Calculated properties

* Cu at the Σ7 (21-30)[0001] symmetric tilt grain boundary in hcp Ru, one solute atom per 0.61 nm²: r2SCAN (remark: not checked against measurements; the host has moments that may be an artifact) surface segregation energy from a substitutional site in bulk Ru, solute at its most stable site on either fracture surface (negative if bound) -1.42 eV
* F at the Ru(0001)/TiN(111) coincidence interface with Ti-terminated TiN, one solute atom per 1.01 nm², matched at 16:13 surface cells, rotated by 13.9°, TiN strained by 0.3% and 0.3%: r2SCAN (remark: not checked against measurements; an idealized interface, with no sites tried inside the TiN; the conductor would break within itself first) free-surface segregation energy of a solute from a substitutional site in bulk Ru to the TiN fracture surface (negative if bound) -7.30 eV